First-principles data

Compound & System & Method & Remark & Result \\
\hline
dissociation step *CH3CH(CH2)NC(CH3)NCH(CH3)CH3 → *CH3CH(CH3)NC(CH3)N + *CH3CHCH2 on the (110) facet of NiAl terminated by both Al and Ni & - & RPBE//rev-vdW-DF2 & not checked against measurements & reaction energy for separately adsorbed reactants and products -0.33 eV \\
amorphous oxide of In and Ga in the atomic ratio 3:1 & In atom (bonded to 5 O and 1 H; to 6 O without the defect; 2.05 Å from the defect) at an O vacancy holding two H (charge +2; as one H on metal and a hydroxyl; the missing O was bonded to 2 In and 2 Ga; nearest metals Ga at 2.0 Å, In at 2.2 Å, Ga at 2.2 Å, In at 2.7 Å and Ga at 3.4 Å) & r²SCAN & not checked against measurements; a learned potential made the glass; without the cell's charged background, about 0.2 eV higher per unit of positive charge; with the core hole its sign may differ & ΔEB(In 1s, initial state) with respect to the pristine-film In average 0.29 eV; initial-state indium 1s core-electron binding energy minus that of the same atom without the defect 0.43 eV \\